## AlInGa4P2As4 (space group C222)
PET-OMat-S+D3(BJ) (machine-learned potential) results
ΔH_f: -0.31 eV per atom

## monoclinic ThBaRb2S4 (space group P2/m)
r²SCAN+D3(BJ)-ATM+SOC results
ΔH_f: -2.13 eV per atom

## thortveitite-type In2Si2O7
PBEsol+D3(BJ) results
remark: doubtful: it includes the strain energy of another functional's geometry
ΔH_f: -2.39 eV per atom

## rhombohedral ordered In0.8Ga0.2As0.8Sb0.2 (space group R3m)
mBEEF results
ΔH_f: -0.28 eV per atom

## tetragonal CuNiCo (space group P4mm)
AM05 results
remark: doubtful: it includes the strain energy of another functional's geometry
ΔH_f: 0.10 eV per atom

## tetragonal ordered K0.5Na0.5InSi (space group P4mm)
DFT (LDA) results
ΔH_f: 0.00 eV per atom

## NaGaGeSe2S2 (space group C2)
SCAN results
ΔH_f: -0.74 eV per atom

## trigonal Cu3YSb2 (space group P-3m1)
DFT-r2SCAN results
ΔH_f: -0.37 eV per atom

## orthorhombic SnZn2Ti2 (space group Cmmm)
DFT (LDA) results
remark: doubtful: it includes the strain energy of another functional's geometry
ΔH_f: -0.27 eV per atom

## ScGaN2 (space group Pmn21)
DFT-PBEsol results
ΔH_f: -1.09 eV per atom

## hexagonal Ga3Ru2La (space group P6/mmm)
PET-MAD-S 1.6 (machine-learned potential) results
ΔH_f: -0.52 eV per atom

## hexagonal MoAlSiN (space group P6_3mc)
DFT-r2SCAN results
ΔH_f: -0.03 eV per atom

## AuAg2Zn (space group I4/mmm)
r²SCAN+rVV10+SOC results
ΔH_f: -0.09 eV per atom

## ScNi2In (space group Fm-3m)
RPA@r²SCAN results
ΔH_f: -0.47 eV per atom

## Al6AsSb5 (space group Pmm2)
PET-MAD-S 1.6 (machine-learned potential) results
ΔH_f: -0.31 eV per atom

## cubic AlNiRuTi (space group F-43m)
DFT-PBEsol results
ΔH_f: -0.68 eV per atom

## orthorhombic AlAuLiCa (space group Cmc2_1)
optB88-vdW results
remark: doubtful: it includes the strain energy of another functional's geometry
ΔH_f: -0.61 eV per atom

## hexagonal AlMo2TaB8 (space group P6/mmm)
DFT-PBEsol results
ΔH_f: -0.38 eV per atom

## tetragonal SnHgAg2Se4 (space group I-42m)
DFT-PBEsol results
ΔH_f: -0.21 eV per atom

## tetragonal ordered Ge0.5Sn0.5PbC (space group I-4m2)
DFT-PBEsol results
ΔH_f: 0.99 eV per atom

## cubic Ba2NaO6I (space group Fm-3m)
DFT-PBEsol results
ΔH_f: -1.93 eV per atom

## monoclinic RhInLi2O4 (space group P2/m)
N12 results
remark: doubtful: it includes the strain energy of another functional's geometry
ΔH_f: -1.42 eV per atom

## FePtNi2 (space group P4/mmm)
DFT-PBEsol results
ΔH_f: -0.15 eV per atom

## cubic RuMo (space group Pm-3m)
MS0 results
ΔH_f: 0.34 eV per atom

## TePBr (space group P3m1)
HSE06+D3(BJ) results
ΔH_f: -0.13 eV per atom

## SrLaGe4 (space group I-4m2)
r²SCAN+D3(BJ) results
remark: doubtful: it includes the strain energy of another functional's geometry
ΔH_f: -0.67 eV per atom

## tetragonal Al3Rh2Ta (space group P4mm)
DFT (LDA) results
remark: doubtful: it includes the strain energy of another functional's geometry
ΔH_f: -0.67 eV per atom

## GeHfO4 (space group C2221)
DFT-r2SCAN results
ΔH_f: -2.59 eV per atom

## orthorhombic AlGaZnSc (space group Pmmm)
DFT (LDA) results
ΔH_f: -0.52 eV per atom

## trigonal PbAgCsF6 (space group P312)
DFT-PBEsol results
ΔH_f: -1.96 eV per atom

## Zr3Al (space group P63/mmc)
DFT (LDA) results
ΔH_f: -0.31 eV per atom

## orthorhombic Zn2MgBa (space group Amm2)
optPBE-vdW results
ΔH_f: -0.17 eV per atom